H4NI phase III: calculated and measured properties

Lattice constant a
- expt.: 4.315 Å (tetragonal CsCl type, below -42 C)
- calculated, HSE06+D3: 6.124 Å
- calculated, r²SCAN+D3(BJ): 6.081 Å
- calculated, rev-vdW-DF2: 6.078 Å

Lattice constant c
- expt.: 4.38 Å (γ (B25))
- expt.: 4.37 Å (B25 tetragonal, below -42.5 C)
- calculated, HSE06+D3: 4.414 Å
- calculated, r²SCAN+D3(BJ): 4.337 Å